Simulation summary

[r²SCAN] MnAu3 (space group #59): μ_0M_s = 0.76 T, degree of spin polarisation at the Fermi energy = -22 %
[r2SCAN+rVV10] Rb2LiLuSb2 (space group #72): m_e* (DOS) = 2.3 m₀, 300 K effective density of conduction-band states N_C = 9e+19 cm^-3, energy of the next conduction band above the lowest one = 0.18 eV, effective mass of a hole (m*_h) = 0.83 m₀, effective hole mass for density of states calculations = 1.5 m₀, VB effective density of states at room temperature = 4.8e+19 cm^-3
[r2SCAN shifted to the HSE06 gap] Cs2WO4 (cesium tungstate) (space group #62): RI at 589 nm (along a) = 1.75, real part of the refractive index for E ∥ b at 589 nm = 1.75, real part of the refractive index for E ∥ c at 589 nm = 1.74
[r2SCAN+rVV10 shifted to the HSE06 gap] C8H9ClN4O (space group #2): refractive index n for 589 nm light polarised at 53° to the c axis = 1.53, principal refractive index at 589 nm (18° from a) = 1.90, refractive index at 589 nm in a direction 25° from the b axis = 2.11
[r²SCAN] Ti2Rh3Ga (space group P-3m1): plasma energy ħω_p = 2.39 eV, rms Fermi velocity ⟨v_F²⟩^(1/2) = 1.92 ×10⁵ m/s, ρλ = 18.2 ×10⁻¹⁶ Ω m², minimum plasma frequency = 2.25 eV, largest principal plasma frequency = 2.46 eV, electrical resistivity times electron mean free path (ρ·λ) for transport along the best axis = 17.2 ×10⁻¹⁶ Ω m²
[r²SCAN] Sc12Co6Ag (space group #204): absolute value of the nuclear quadrupole coupling constant of cobalt = 51.0 MHz, position of the highest-frequency peak in the cobalt NQR spectrum = 10.6 MHz, zz component of the Ag electric-field-gradient tensor in its principal axis system = 0.00 ×10²¹ V/m²
[r²SCAN] Rh2Ir3Cu (space group #15): interband ε_2 averaged over 800–2500 nm = 117
[r²SCAN] ZrTiAs2 (space group #186): As 4p PDOS per atom integrated over occupied states = 3.8, occupied As 4p band center relative to the Fermi level = -3.75 eV
[r²SCAN] Y2RhPtSi4 (space group #38): ρλ product along the least favorable axis = 38.7 ×10⁻¹⁶ Ω m²
[HSE] Rb2ZnSbH (space group #11): theoretical minimum direct energy gap = 2.26 eV, bandgap calculated with spin–orbit coupling (SOC) = 2.22 eV, theoretical E_g^dir (with SOC) = 2.22 eV
[r²SCAN] ScZrCoRu (space group #99): compression modulus = 141 GPa
[r2SCAN+rVV10] Ca5Zn2Bi5 (space group #12): interband part of Im ε(ω) at a photon energy of 3 eV = 16, interband part of Im ε(ω) at a photon energy of 5 eV = 6.8